{"formula": "CaEr₃Co₇Si₇", "sg": "P4/nmm", "xc": "GGA-PBEsol", "formation energy [eV per atom]": -0.85}
{"formula": "YCo₄B₂C", "sg": "Cmmm", "case": "elements: metals", "xc": "r²SCAN", "energy of the cheapest swap of two unlike atoms [eV]": 1.93}